Simulation summary

the aqueous cleavage of the Si-C bond of Si(OH)3-CH2Cl (a cluster model of a low-k film, as made or after a plasma) by water, 3 further explicit waters, in pure water, associative path | LC-ωPBE-D3(BJ)/SMD//B3LYP-D4 (remark: this method missed its lab check) | ΔGRC relative to isolated reactants (T = 25 °C): 9.3 kJ mol⁻¹ | Gibbs energy of the addition intermediate at 25 °C measured from the isolated reactants: 59.7 kJ mol⁻¹ | second transition-state free energy at 25 °C for silicon–carbon bond cleavage with 2 hydrogen transfers, referenced to infinitely separated reactants: 183.9 kJ mol⁻¹ | Gibbs free energy change from the separated reactants to the product complex at 25 °C: -81.5 kJ mol⁻¹